Crystal, Case, Method, Remark, Result
NaCl-type MgO–BeO superlattice with (111) orientation, "P21/m phase, 4/2 cation-layer periodicity, no external stress", r²SCAN+rVV10, not checked against measurements, mean bond distance around Mg 2.077 angstrom; shortest Mg–X bond (X = any bonded atom) 2.016 angstrom; effective co-ordination number of magnesium 5.9; largest magnesium shift from the ideal position 0.50 angstrom; mean bond distance around Be 1.653 angstrom; shortest Be–X bond (X = any bonded atom) 1.557 angstrom
rock-salt MgO with 2 Ga on Mg sites and 1 Mg vacancy in a 16-formula-unit supercell, "lowest in energy of the arrangements tried, relaxed to σ_ij = 0, I4/mmm space group", r²SCAN+rVV10, not checked against measurements, mean bond distance around Mg 2.091 angstrom; shortest Mg–X bond (X = any bonded atom) 1.975 angstrom; effective co-ordination number of magnesium 5.9; largest magnesium shift from the ideal position 0.07 angstrom; mean bond distance around Ga 1.995 angstrom; shortest Ga–X bond (X = any bonded atom) 1.908 angstrom